{"compound": "TlAgMgCl6", "space_group": "P312, no. 149", "method": "optB86b-vdW", "total magnetic moment per atom [μB per atom]": 0.00}
{"compound": "Ti2CN", "space_group": "R-3m, no. 166", "method": "GGA-PBEsol", "frequency of the lowest Γ-point optical mode [cm⁻¹]": 234, "maximum phonon frequency ω_max at the Gamma point (no NAC) [cm⁻¹]": 713}
{"compound": "HgIn3", "space_group": "Pm-3m, no. 221", "method": "GGA-PBEsol", "D_calc [g/cm^3]": 9.15, "DOS at E_F [per eV per atom]": 0.42}
{"compound": "Mg2InB3", "space_group": "P-6m2, no. 187", "method": "r²SCAN", "calculated band gap [eV]": 0.00}